First-principles data

When vanadium incorporated on the Si sublattice in 4H-silicon carbide (polytype 4H, cubic (k) Si site, charge state +1, N_def = 1E20 cm^-3, direction-averaged, carrier scattering of phonons omitted) is calculated with r2SCAN + T-matrix and Boltzmann transport (remark: this method missed its lab check on dopants that give free carriers; the defect's scattering is probably a little low), the reduction of the lattice thermal conductivity at 300 K is 42 % and the added thermal resistivity at 300 K is 1.7 m K/kW.